First-principles data

Formula, Symmetry, Theory, Calculated least direct gap by G0W0 with spin-orbit coupling [eV], Calculated excess of the least direct gap over the band gap by G0W0 with spin-orbit coupling [eV]
tetragonal KAuF2, "I4/mcm, #140", G₀W₀@r2SCAN (with r2SCAN's spin-orbit coupling added), 3.97, 0.84